Compound	Case	Theory	Remark	Result
Ge(100)-(2×1) with one SH and one H on each dimer, all SH on the same side of the dimer row	etch step (*Ge)2(*GeH)Ge(SH) + HBr(g) → (*Ge)2GeBr(SH) + *GeH2 (HBr breaking the Ge-Ge dimer bond), site Ge with starting Ge–S and Ge–Ge distances of 2.26 and 2.45, 2.46, 2.50 Å, cell 1.28 nm²	RPBE//r2SCAN+rVV10	r2SCAN+rVV10 missed its lab check on barriers; a lower path may exist	activation barrier (from the adsorbed state) 1.45 eV; transition-state energy (relative to the separated reactants) 1.45 eV; reverse barrier 0.74 eV
a-GaZnO (Ga:Zn = 1:5)	Zn atom (bonded to 4 O at 1.94 to 2.01 Å) (the higher in coupling of 2 such), non-defective cell, melt-quench realization 5	r2SCAN with semicore states	such values missed their lab check; a learned potential made the glass	quadrupole coupling C_Q of ⁶⁷Zn 17.0 MHz
one Ta atom replacing an Co atom in the topmost plane of the spin-polarized, ferromagnetic Co(0001) surface	-	rev-vdW-DF2	-	height of Ta above the clean surface's top atoms 0.16 Å; displacement of Ta from the lattice site 0.16 Å; distance from Ta to the nearest Co 2.53 Å; Bader charge of Ta 0.92 e; change in the slab's magnetic moment -5.1 μB; largest displacement of a host atom 0.05 Å
fluorinated m-HfO2(-111) slab with 18.3 F atoms per nm² of surface	surface Hf atom (bonded to 3 O and 4 F, and to I of the adsorbate; 2.3 Å below the adsorbate-free surface's top heavy atom) beside intact adsorbed HfI4, θ = 0.76 nm⁻²	r2SCAN on r2SCAN+rVV10 geometries	the surface is metastable, as it has a lower form; at best metastable, as a reacted form is lower; a bond of the surface opens	Bader charge of Hf (ground state) 2.64 e